Simulation summary

HfO2 (space group Pca21, no. 29), C on the O site, on the O site with 3 Hf neighbours at a mean 2.10 Å, net spin 0 μB at charge 0 and 1 μB at charge -1, in a metastable form at charge -1; HISS (remark: a lower electronic state was found; one vibration describes it poorly; the carrier changes its orbital on the way; from an extrapolated curve; such barriers missed their lab check, and real ones can be far lower); classical capture barrier from the configuration-coordinate curves (electron capture at charge 0) 0.03 eV